With GGA-PBEsol, we obtain for Mn1 Si1 Ta4 (P4/mcc, no. 124) a bulk modulus of 218 GPa.
With PET-MAD-S 1.6 (machine-learned potential), we obtain for Bi5 Cs6 Sb1 Sn2 (P1, no. 1) a formation energy of -0.48 eV/atom.
Calculations on an Au_Co center (site 1 of 2) in Co6 Mg1 Zn6 (C2/m, no. 12) (1 in 12) with HSE (remark: doubtful: it includes the strain energy of another functional's geometry) yield a substitution energy of -0.08 eV.
With GGA-PBEsol, we obtain for a V_Ga⁰ center in Ca1 Ga1 Sn1 (P6₃/mmc, no. 194) (36-atom cell) a density of states within about 0.4 eV of the Fermi level of 0.236 states/eV per atom.
With r²SCAN, we obtain for a W_Ta center (site 2 of 4) in C1 N3 Nb4 Ta4 (P3m1, no. 156) (1 in 16) a density of states within about 0.4 eV of the Fermi level of 0.400 states/eV per atom.
Calculations on Br6 K1 Rb1 Re1 (F4̄3m, no. 216) with HSE (remark: not the ground state) yield a largest spin moment on one atom of 2.003 μB.
With HSE, we obtain for the C6 Ti1 Zr5 (1 0 0) surface (C2/m, no. 12) (20.8 Å film) a theoretical band gap of 0.00 eV.
Calculations on the Fr1 In1 O2 (1 1 0) surface (I4̄2d, no. 122) (6.7 Å film) with r²SCAN+rVV10 yield an electron affinity of 2.98 eV.
Calculations on C4 Ru1 Sr3 (C2/m, no. 12) with GGA-PBEsol yield a bulk modulus of 64 GPa.
With optB88-vdW, we obtain for the Al4 Ir5 W1 (1 0 1) surface (P4/mmm, no. 123) (11.4 Å film) a theoretical band gap of 0.00 eV.
With PET-OMat-S (machine-learned potential), we obtain for the In1 Pd3 (3 1 1) surface (Pm3̄m, no. 221) (3.6 Å film) a surface energy of 1.33 J/m2.
Calculations on a V_Nb⁰ center in Nb1 Ti2 Zn1 (P4/mmm, no. 123) (32-atom cell, from the pure elements) with N12 (remark: doubtful: it includes the strain energy of another functional's geometry) yield a formation energy of 2.01 eV.